Within r2SCAN+rVV10, a lone Ir adatom on 3% biaxially compressed Cu(111) is found to have a nearest Cu neighbor distance in the transition-state geometry of the most favorable hop of 2.32 Å, a saddle-point height over the outermost atom of the clean surface, lowest-energy hopping path of 1.80 Å, an atoms-in-molecules (AIM) charge at the saddle point of the minimum-barrier hop of -0.39 e and an absolute value of the Hirshfeld-projected spin moment on the adatom, easiest-hop TS of 0.87 μ_B.